First-principles data

We ran DFT-r2SCAN on Ba₂Pt₄GaSn₃ (#115) and found that its resistivity times mean free path along worst axis is 33.0 ×10⁻¹⁶ Ω m².
When HfIrAl (Cmcm) is calculated with DFT-r2SCAN, the resistivity times mean free path along worst axis is 19.3 ×10⁻¹⁶ Ω m².
When Y2AuZn7 (P-4m2) is calculated with DFT-r2SCAN, the resistivity times mean free path along worst axis is 14.1 ×10⁻¹⁶ Ω m².
When La₃Ni₂Si₂ (#71) is calculated with DFT-r2SCAN, the resistivity times mean free path along worst axis is 43.8 ×10⁻¹⁶ Ω m².
We ran DFT-r2SCAN on TaIr₂Cu (#139) and found that its resistivity times mean free path along worst axis is 13.6 ×10⁻¹⁶ Ω m².
When Ag₄GaSn (#74) is calculated with DFT-r2SCAN, the resistivity times mean free path along worst axis is 21.7 ×10⁻¹⁶ Ω m².
When TaRhSi (#11) is calculated with DFT-r2SCAN, the resistivity times mean free path along worst axis is 64.5 ×10⁻¹⁶ Ω m².
We ran DFT-r2SCAN on Pt₈Zn₂Al (#12) and found that its resistivity times mean free path along worst axis is 19.1 ×10⁻¹⁶ Ω m².
When ScMnC₂ (#194) is calculated with DFT-r2SCAN, the resistivity times mean free path along worst axis is 34.6 ×10⁻¹⁶ Ω m².
We ran DFT-r2SCAN on Ti₄V₂In₃C₃ (#15) and found that its resistivity times mean free path along worst axis is 44.2 ×10⁻¹⁶ Ω m².
When ScZrIn (#194) is calculated with DFT-r2SCAN, the resistivity times mean free path along worst axis is 54.7 ×10⁻¹⁶ Ω m².
We ran DFT-r2SCAN on FeCu4Zn5 (P4/mmm) and found that its resistivity times mean free path along worst axis is 10.3 ×10⁻¹⁶ Ω m² and its spin polarisation of current is 37 %.
We ran DFT-r2SCAN on NbFeAs (Pnma) and found that its resistivity times mean free path along worst axis is 41.3 ×10⁻¹⁶ Ω m².
When Sr₄Pd₃In (#25) is calculated with DFT-r2SCAN, the resistivity times mean free path along worst axis is 60.3 ×10⁻¹⁶ Ω m².
We ran DFT-r2SCAN on Hf₃Pt₁₂Al (#123) and found that its resistivity times mean free path along worst axis is 39.6 ×10⁻¹⁶ Ω m².
We ran DFT-r2SCAN on MnFe5 (Amm2) and found that its resistivity times mean free path along worst axis is 9.98 ×10⁻¹⁶ Ω m² and its spin polarisation of current is 65 %.
When BaMgAu₅Si₂ (#123) is calculated with DFT-r2SCAN, the resistivity times mean free path along worst axis is 17.9 ×10⁻¹⁶ Ω m².
When SrPt3As (I4mm) is calculated with DFT-r2SCAN, the resistivity times mean free path along worst axis is 18.0 ×10⁻¹⁶ Ω m².
When Sr₂Pd₃Sb₂ (#12) is calculated with DFT-r2SCAN, the resistivity times mean free path along worst axis is 72.9 ×10⁻¹⁶ Ω m².
When Ti4GaAlO2 (P-6m2) is calculated with DFT-r2SCAN, the resistivity times mean free path along worst axis is 38.6 ×10⁻¹⁶ Ω m².
When CaAg₈Al₄ (#139) is calculated with DFT-r2SCAN, the resistivity times mean free path along worst axis is 20.8 ×10⁻¹⁶ Ω m².
When gadolinium polonide (GdPo) (#187) is calculated with r²SCAN+rVV10, the resistivity times mean free path along worst axis is 132 ×10⁻¹⁶ Ω m² and the spin polarisation of current is 23 %.
We ran r²SCAN+rVV10 on Y4PtTe2S (P2/m) and found that its resistivity times mean free path along worst axis is 43.1 ×10⁻¹⁶ Ω m².
We ran DFT-r2SCAN on Y₈Se₃S₄ (#12) and found that its resistivity times mean free path along worst axis is 36.9 ×10⁻¹⁶ Ω m².